Simulation summary

PBEsol+D3(BJ) gives AgAlSSe (Cc, monoclinic) (ε$_{biax}$ = -1.5% in the (010) plane) a hole effective mass (harmonic mean over directions) of 0.501 m_e.